Compound, Symmetry, Case, experiment, Theory, Calculated energy band gap [eV]
Hg3S2Se, #9, -, -, r2SCAN+D3(BJ)-ATM, 0.00
RhSb, -, "(001)-oriented slab, thickness: approx. 10 Å", -, HISS, 0.00
(10-11) Cu3Al2 surface, #166, 9.3 Å thick film, "bulk Cu3Al2 (δ): band gap 0 eV (metallic, no gap)", r2SCAN, 0.00
(010) MgAuAg3 surface, #63, 10.4 Å thick film, -, HSE06, 0.00
(100) AgCu2PSe4 surface, #121, 14.3 Å thick film, -, HSE06, 1.77
LiAg4Zn4, #139, -, -, HSE03, 0.00
(11-20) Sc4SnC2Se surface, #187, 6.8 Å thick film, -, PBEsol, 0.00
MnCoZn2, #47, -, -, BEEF-vdW, 0.00